Calculated properties

hybrid DFT (HSE06) predicts that Ni at the Sn position in rutile O2Sn (charge +1, spin 1/2, about C2v symmetry, nucleus: Sn with 6 O at 2.05 to 2.09 Å, 3.63 Å from the atom with the most spin, mean of 2 alike) (remark: the isotropic part lacks core polarization) has a ¹¹⁹Sn isotropic hyperfine parameter of 23.3 MHz and a ¹¹⁹Sn dipolar hyperfine coupling T (A∥ = a_iso + 2T) of -0.40 MHz.